Task: estimate the SevenNet-l3i5 (machine-learned potential) result for GaSc2Zr in P4/mmm.
Answer: Voigt–Reuss–Hill shear modulus 20.06 GPa, aggregate Young's modulus Y (VRH) 53.74 GPa, C11 91.15 GPa, C12 40.43 GPa, C13 44.89 GPa and C33 65.78 GPa

Task: estimate the PET-OMat-S (machine-learned potential) result for CoGe3Li3Ni5 in Imm2.
Answer: Voigt–Reuss–Hill shear modulus 35.95 GPa, aggregate Young's modulus Y (VRH) 99.00 GPa, highest phonon frequency at q = 0 for the cell used in the calculation 466.3 cm-1, LiCo2Ge–LiNi2Ge mixing energy (Fm-3m endmembers as reference) -2.754 meV/atom, νH 0.377 and longitudinal sound velocity vl (polycrystalline) 5.012 km/s

Task: estimate the SevenNet-0+D3(BJ) (machine-learned potential) result for Tl4O4Cl2IBr in Fmm2.
Answer: Voigt–Reuss–Hill shear modulus 12.29 GPa, aggregate Young's modulus Y (VRH) 32.08 GPa, highest phonon frequency at q = 0 for the cell used in the calculation 470.1 cm-1 and νH 0.305

Q: What does PET-MAD-S 1.6 (machine-learned potential) give for sodium trichlorostannate (NaSnCl3) in R3c?
A: The Voigt–Reuss–Hill shear modulus is 4.99 GPa, the aggregate Young's modulus Y (VRH) is 12.49 GPa, the C11 is 16.97 GPa, the C12 is 8.98 GPa, the C13 is 3.54 GPa and the C33 is 12.52 GPa.

Task: estimate the MACE-MPA-0 (machine-learned potential) result for GeIn2Pd3 in P6/mmm.
Answer: Voigt–Reuss–Hill shear modulus 36.08 GPa, aggregate Young's modulus Y (VRH) 96.01 GPa, C11 147.6 GPa, C12 74.79 GPa, C13 60.78 GPa and C33 162.5 GPa

Q: What does SevenNet-l3i5 (machine-learned potential) give for HfMgNiPd in Cmm2?
A: The Voigt–Reuss–Hill shear modulus is 28.78 GPa, the aggregate Young's modulus Y (VRH) is 77.48 GPa, the highest phonon frequency at q = 0 for the cell used in the calculation is 215.4 cm-1, the MgHfPd2–MgHfNi2 mixing energy (P4/mmm endmembers as reference) is -0.079 meV/atom, the νH is 0.346 and the longitudinal sound velocity vl (polycrystalline) is 3.697 km/s.

Task: estimate the MACE-MPA-0 (machine-learned potential) result for Lu2S in P4/nmm.
Answer: Voigt–Reuss–Hill shear modulus 37.04 GPa, aggregate Young's modulus Y (VRH) 93.12 GPa, C11 122.7 GPa, C12 73.15 GPa, C13 39.04 GPa and C33 69.52 GPa

Task: estimate the PET-OMat-S+D3(BJ) (machine-learned potential) result for BrI3La4Pt4 in Cm.
Answer: Voigt–Reuss–Hill shear modulus 10.31 GPa, aggregate Young's modulus Y (VRH) 27.68 GPa, highest phonon frequency at q = 0 for the cell used in the calculation 168.4 cm-1, LaPtI–LaPtBr mixing energy (P-3m1 endmembers as reference) 1.902 meV/atom and νH 0.343

Task: estimate the PET-MAD-S 1.6 (machine-learned potential) result for As4Ba2In2Sr in C2/m.
Answer: Voigt–Reuss–Hill shear modulus 20.58 GPa, aggregate Young's modulus Y (VRH) 52.33 GPa, νH 0.272, longitudinal sound velocity vl (polycrystalline) 3.480 km/s, polycrystalline transverse sound velocity 1.949 km/s and Debye characteristic temperature from elastic data 207.0 K

Q: What does SevenNet-0 (machine-learned potential) give for C2TiV3 in P3m1?
A: The Voigt–Reuss–Hill shear modulus is 63.58 GPa, the aggregate Young's modulus Y (VRH) is 168.8 GPa, the C11 is 261.9 GPa, the C12 is 99.76 GPa, the C13 is 115.5 GPa and the C33 is 286.9 GPa.

Task: estimate the PET-OMAD-S (machine-learned potential) result for BaLi2P2 in I4/mmm.
Answer: Voigt–Reuss–Hill shear modulus 46.27 GPa, aggregate Young's modulus Y (VRH) 102.1 GPa, C11 123.1 GPa, C12 5.39 GPa, C13 11.87 GPa and C33 85.54 GPa

Q: What does PET-OMat-S (machine-learned potential) give for Ag4CaHg2Sr5 in C2/m?
A: The Voigt–Reuss–Hill shear modulus is 12.58 GPa, the aggregate Young's modulus Y (VRH) is 32.89 GPa, the νH is 0.308, the longitudinal sound velocity vl (polycrystalline) is 2.757 km/s, the polycrystalline transverse sound velocity is 1.453 km/s and the Debye characteristic temperature from elastic data is 154.9 K.

Q: What does HISS give for MnSTe in F-43m?
A: The Voigt–Reuss–Hill shear modulus is 49.72 GPa, the aggregate Young's modulus Y (VRH) is 123.4 GPa, the C11 is 135.1 GPa, the C12 is 51.60 GPa, the C44 is 55.87 GPa and the νH is 0.241.

Task: estimate the PBEsol result for Ag2MgO4Si in C2/m.
Answer: Voigt–Reuss–Hill shear modulus 57.33 GPa, aggregate Young's modulus Y (VRH) 152.9 GPa, νH 0.333, longitudinal sound velocity vl (polycrystalline) 6.083 km/s and polycrystalline transverse sound velocity 3.043 km/s

Task: estimate the r2SCAN result for SSeSn in I212121.
Answer: Voigt–Reuss–Hill shear modulus 8.40 GPa, aggregate Young's modulus Y (VRH) 21.10 GPa, νH 0.257, longitudinal sound velocity vl (polycrystalline) 2.488 km/s and polycrystalline transverse sound velocity 1.424 km/s

Task: estimate the MACE-MPA-0 (machine-learned potential) result for In4AlAs3Sb2 in R3m.
Answer: Voigt–Reuss–Hill shear modulus 19.18 GPa, aggregate Young's modulus Y (VRH) 50.61 GPa, C11 77.39 GPa, C12 33.69 GPa, C13 28.45 GPa and C33 84.79 GPa

Task: estimate the PBEsol result for Cd2Hg2SeTe3 in Fmm2.
Answer: Voigt–Reuss–Hill shear modulus 14.02 GPa, aggregate Young's modulus Y (VRH) 37.99 GPa, νH 0.355, longitudinal sound velocity vl (polycrystalline) 3.012 km/s, polycrystalline transverse sound velocity 1.427 km/s and Debye characteristic temperature from elastic data 149.3 K

Q: What does PET-OMAD-S (machine-learned potential) give for Ga4BP4Sb in R3m?
A: The Voigt–Reuss–Hill shear modulus is 38.20 GPa, the aggregate Young's modulus Y (VRH) is 98.69 GPa, the C11 is 123.0 GPa, the C12 is 51.63 GPa, the C13 is 49.34 GPa and the C33 is 169.7 GPa.

Task: estimate the PET-MAD-S 1.6 (machine-learned potential) result for AgAlCu2 in Ama2.
Answer: Voigt–Reuss–Hill shear modulus 49.11 GPa, aggregate Young's modulus Y (VRH) 129.8 GPa, νH 0.322, longitudinal sound velocity vl (polycrystalline) 4.839 km/s, polycrystalline transverse sound velocity 2.480 km/s and Debye characteristic temperature from elastic data 346.3 K

Task: estimate the PET-OMAD-S (machine-learned potential) result for ordered Hf0.25Zr0.75Pt2 in Immm.
Answer: Voigt–Reuss–Hill shear modulus 52.47 GPa, aggregate Young's modulus Y (VRH) 144.3 GPa, νH 0.375, longitudinal sound velocity vl (polycrystalline) 4.004 km/s, polycrystalline transverse sound velocity 1.789 km/s and Debye characteristic temperature from elastic data 233.7 K

Task: estimate the PET-OMAD-S (machine-learned potential) result for ordered Zr0.5Hf0.5N in Pmmn.
Answer: Voigt–Reuss–Hill shear modulus 145.3 GPa, aggregate Young's modulus Y (VRH) 366.4 GPa, νH 0.261, longitudinal sound velocity vl (polycrystalline) 6.486 km/s, polycrystalline transverse sound velocity 3.689 km/s and Debye characteristic temperature from elastic data 539.7 K

Task: estimate the PBEsol result for AuPO4 in C2/c.
Answer: Voigt–Reuss–Hill shear modulus 16.47 GPa, aggregate Young's modulus Y (VRH) 41.66 GPa, νH 0.265, longitudinal sound velocity vl (polycrystalline) 3.035 km/s and polycrystalline transverse sound velocity 1.716 km/s

Task: estimate the PET-OMAD-S (machine-learned potential) result for Pt2RhTa in P4/mmm.
Answer: Voigt–Reuss–Hill shear modulus 122.6 GPa, aggregate Young's modulus Y (VRH) 318.6 GPa, C11 394.2 GPa, C12 205.6 GPa, C13 198.7 GPa and C33 388.5 GPa

Task: estimate the HSE06 result for Ni2AuIn in P4/mmm.
Answer: Voigt–Reuss–Hill shear modulus 64.30 GPa, aggregate Young's modulus Y (VRH) 169.7 GPa, C11 231.3 GPa, C12 110.8 GPa, C13 134.0 GPa and C33 193.1 GPa